{"formula": "Pt3Au", "sg": "Pm-3m, no. 221", "xc": "MACE-MPA-0 (machine-learned potential)", "lowest ω_opt(Γ) (< 0 if imaginary) [1/cm]": 97.23}